{"compound": "amorphous form of InGaZnO4", "system": "Zn atom (neighbours O at 1.88, 1.90 and 2.02 Å; H at 1.73 Å; nearest metal Zn at 2.71 Å; 1.73 Å from the defect) at interstitial H (charge 0; as H on metal; nearest metals Zn at 1.7 Å, Zn at 1.7 Å, Ga at 3.1 Å, Ga at 3.2 Å and Zn at 3.4 Å)", "method": "LAK on r2SCAN geometries", "remark": "a learned potential made the glass; the structure isn't a minimum in HSE06; the isotropic part lacks core polarization; this form is never the stable one in HSE06", "isotropic value of the ⁶⁷Zn hyperfine A tensor [MHz]": -33.7, "⁶⁷Zn hyperfine coupling A_xx (smallest-magnitude principal value) [MHz]": -24.0, "intermediate-magnitude principal component of the zinc-67 hyperfine interaction [MHz]": -29.0, "⁶⁷Zn hyperfine coupling A_zz (largest-magnitude principal value) [MHz]": -48.1}